{"compound": "MoV2Ta", "space_group": "P4/mmm, No. 123", "method": "r2SCAN meta-GGA", "reflectance (450 nm) [%]": 56, "reflectance (550 nm) [%]": 58, "reflectance (633 nm) [%]": 55, "reflectance (650 nm) [%]": 55}
{"compound": "Ru2LaAsP", "space_group": "I4mm, No. 107", "method": "r2SCAN meta-GGA", "nearest neighbours (Ru–P) [Å]": 2.31, "nearest neighbours (Ru–As) [Å]": 2.43, "nearest neighbours (La–As) [Å]": 3.27}